Computed values

[HSE06] Ga2Al (space group P4/mmm), neutral Ga-on-Al antisite, 54-atom cell, Ga-rich (remark: doubtful: it includes the strain energy of another functional's geometry): E_form = 0.38 eV
[MACE-MPA-0 (machine-learned potential)] AlC2Ta2Ti (space group #194), neutral Ta monovacancy, 48-atom cell, from the pure elements: E_form = 4.26 eV
[r²SCAN+rVV10] Fe9O10 (space group P-1), neutral O vacancy (site 4 of 5), 38-atom cell, Fe-rich (remark: not the ground state; doubtful: it includes the strain energy of another functional's geometry): E_form = 0.80 eV
[PBEsol] AgCa3S8Y3 (space group #166), neutral interstitial Ag, 30-atom cell, from the pure elements: E_form = -0.23 eV
[r²SCAN+SOC] Ge3Si3Ti10 (space group #38), neutral Ti monovacancy (next to 2 Ge, 3 Si and 10 Ti), 32-atom cell, from the pure elements (remark: doubtful: it includes the strain energy of another functional's geometry): E_form = 3.45 eV
[PBEsol] AgCu4Ti (space group #216), neutral antisite Ag on the Cu sublattice, 24-atom cell, from the pure elements: E_form = 0.77 eV
[PET-OMat-S (machine-learned potential)] CrRu5Si4 (space group #123), neutral Ru monovacancy (site 3 of 3), 40-atom cell, from the pure elements (remark: not the ground state): E_form = 2.36 eV
[r²SCAN] LaPo (space group #225), neutral interstitial Po, 32-atom cell, Po-rich: E_form = 1.41 eV
[r²SCAN+rVV10] Hg3SSe7Zn5 (space group #6), neutral Li interstitial, 32-atom cell, from the pure elements: E_form = -0.27 eV
[HSE06] cubic Laves phase Mg2Th, neutral B interstitial, 24-atom cell, Mg-rich (remark: doubtful: it includes the strain energy of another functional's geometry): E_form = 1.09 eV
[PET-OMAD-S+D3(BJ) (machine-learned potential)] AsIn4N3 (space group #156), neutral N monovacancy (site 1 of 3), 32-atom cell, from the pure elements: E_form = 1.47 eV
[HSE06] HfZrPd4In2 (space group P-6m2), neutral Zr vacancy, 32-atom cell, from the pure elements (remark: doubtful: it includes the strain energy of another functional's geometry): E_form = 3.37 eV
[HSE06] La2Pd4Ge3As (space group P4mm), neutral Ge vacancy (site 3 of 3), 30-atom cell, from the pure elements (remark: doubtful: it includes the strain energy of another functional's geometry): E_form = 2.14 eV
[PBEsol] Ba3BiO9Sc2 (space group #164), neutral C interstitial, 30-atom cell, from the pure elements (remark: doubtful): E_form = -2.41 eV
[BEEF-vdW] As2HfSb2Zr3 (space group #156), neutral Zr monovacancy (site 3 of 3), 32-atom cell, from the pure elements (remark: doubtful: it includes the strain energy of another functional's geometry): E_form = 2.49 eV
[r²SCAN+SOC] Pt7Ag5 (space group Pmm2), neutral Pt vacancy (site 2 of 5), 36-atom cell, Pt-rich (remark: doubtful: it includes the strain energy of another functional's geometry): E_form = 0.86 eV
[r²SCAN+D3(BJ)-ATM] MgCdZn4S6 (space group P3m1), neutral S vacancy (site 3 of 6), 36-atom cell, from the pure elements: E_form = 4.31 eV
[r²SCAN] Sc5AlN6 (space group P-3m1), neutral O interstitial, 48-atom cell, from the pure elements: E_form = 0.65 eV
[rMS-RPBEl] As5Ga6Sb (space group #25), neutral As monovacancy (site 2 of 3), 24-atom cell, from the pure elements (remark: doubtful: it includes the strain energy of another functional's geometry): E_form = 2.91 eV
[TPSS] Al5GaN8Sc2 (space group #8), neutral interstitial Ga, 32-atom cell, from the pure elements (remark: doubtful: it includes the strain energy of another functional's geometry): E_form = 7.83 eV
[r²SCAN+D3(BJ)] GeSe4Sn (space group #112), neutral antisite Sn on the Ge sublattice, 24-atom cell, from the pure elements (remark: doubtful: it includes the strain energy of another functional's geometry): E_form = -0.23 eV
[r²SCAN+rVV10] NbWSe3Te (space group P3m1), neutral Te vacancy (site 2 of 2), 48-atom cell, from the pure elements: E_form = 2.35 eV
[HSE06] OSc4Zr (space group #2), neutral interstitial Zr, 36-atom cell, from the pure elements (remark: doubtful: it includes the strain energy of another functional's geometry): E_form = 2.55 eV
[MACE-MPA-0 (machine-learned potential)] Ca4InZn3 (space group #139), neutral Zn monovacancy (site 2 of 2), 32-atom cell, from the pure elements: E_form = 0.75 eV